Compound & Symmetry & System & Functional & Remark & ΔE$_{sub}$ [eV] \\
\hline
Sc$_{2}$GaAl$_{3}$N$_{6}$ & P3m1, #156 & S$_\text{N}$ (site 5 of 6), site fraction 1/24 & r2SCAN & doubtful: it includes the strain energy of another functional's geometry & 3.0 \\
W$_{3}$Mo$_{2}$S$_{7}$Se$_{3}$ & Cm, #8 & N$_\text{S}$ (site 5 of 7), site fraction 1/14 & LDA & doubtful: it includes the strain energy of another functional's geometry & 1.1 \\
Sc$_{5}$ZrRh$_{4}$ & P4/mmm, #123 & Y$_\text{Sc}$ (site 1 of 3), site fraction 1/20 & GAM & doubtful: it includes the strain energy of another functional's geometry & 0.5 \\
BeZn$_{3}$Te$_{4}$ & P$\bar{4}$3m, #215 & Ga$_\text{Zn}$, site fraction 1/12 & PBEsol & - & 1.3 \\
AuCuSn$_{2}$ & P1, #1 & Ge$_\text{Sn}$ (site 3 of 6), site fraction 1/12 & PBEsol & - & 0.4 \\
BaPdGa$_{6}$ & P4/mmm, #123 & Li$_\text{Pd}$, site fraction 1/4 & PBEsol & - & 1.4 \\
Be$_{3}$Zn$_{3}$SeTe$_{5}$ & P3m1, #156 & Bi$_\text{Te}$ (site 5 of 5), site fraction 1/15 & BEEF-vdW & - & 1.8 \\
AlVO4 & C2/m & Sn substituting for V, 1 in 6 & HSE06 & doubtful: it includes the strain energy of another functional's geometry & 5.6 \\
CdHg3S4 & Pmn21 & Bi substituting for Cd, 1 in 4 & r2SCAN+rVV10 & doubtful: it includes the strain energy of another functional's geometry & 2.0 \\
Sc$_{4}$PtCu$_{2}$Ga & R$\bar{3}$m, #166 & Zr$_\text{Sc}$ (14-fold site), site fraction 1/16 & PBEsol & - & 0.5 \\
Pd$_{3}$NiGa$_{4}$ & R3, #146 & Au$_\text{Ni}$, site fraction 1/4 & PBEsol & - & 0.1 \\
Pd$_{20}$Te$_{7}$ & R$\bar{3}$, #148 & S$_\text{Te}$ (12-fold site), site fraction 1/14 & r2SCAN & doubtful: it includes the strain energy of another functional's geometry & 1.1 \\
Mg$_{4}$Pt$_{3}$ & R$\bar{3}$m, #166 & Ni$_\text{Pt}$ (14-fold site), site fraction 1/12 & r2SCAN & - & 1.5 \\
Y$_{2}$S$_{2}$Se & Immm, #71 & As$_\text{S}$, site fraction 1/14 & r2SCAN+D3(BJ)-ATM & doubtful: it includes the strain energy of another functional's geometry & 3.5 \\
IrRh5Al6 & C2/m & Ge substituting for Al (next to 2 Ir and 6 Rh), 1 in 18 & HSE06 & - & 2.2 \\
Ag$_{2}$ZnSiTe$_{4}$ & I$\bar{4}$2m, #121 & Sb$_\text{Si}$, site fraction 1/5 & MACE-MPA-0 (machine-learned potential) & - & 0.4 \\
Hf$_{3}$TiS$_{4}$Se$_{4}$ & P$\bar{3}$m1, #164 & N$_\text{S}$ (site 2 of 2), site fraction 1/12 & r2SCAN+rVV10 & - & 1.7 \\
SnGe$_{6}$Si$_{9}$ & Pm, #6 & Ga$_\text{Si}$ (site 1 of 9), site fraction 1/18 & HSE06 & doubtful: it includes the strain energy of another functional's geometry & 0.3 \\
4Hb-TaSe$_{2}$ & P6$_{3}$/mmc, #194 & Y$_\text{Ta}$ (site 2 of 2), site fraction 1/12 & HSE06 & doubtful: it includes the strain energy of another functional's geometry & -0.7 \\
Hf$_{3}$Zr$_{2}$Se$_{7}$Te$_{3}$ & P3m1, #156 & I$_\text{Se}$ (site 6 of 7), site fraction 1/21 & HSE06+D3(BJ) & - & 0.5 \\
BaSiSe3 & C2/m & In substituting for Si, 1 in 8 & HSE06 & doubtful: it includes the strain energy of another functional's geometry & 1.8 \\
CaMg5Ga2 & Immm & Ge substituting for Ga, 1 in 6 & PET-MAD-S 1.6 (machine-learned potential) & - & -0.3 \\
orthorhombic perovskite ScAlO$_{3}$ & - & Ba$_\text{Sc}$, site fraction 1/8 & vdW-DF-cx & doubtful: it includes the strain energy of another functional's geometry & 6.1 \\
M-type GdTaO$_{4}$ & C2/c, #15 & Nb$_\text{Gd}$, site fraction 1/4 & r2SCAN & - & 5.1 \\